DFT results

Ca3Pd6Sn2 (Im-3m, No. 229) by r²SCAN => formation energy -0.71 eV/atom
Mg3Sc4S8 (C2/m) by r²SCAN => formation energy -1.95 eV/atom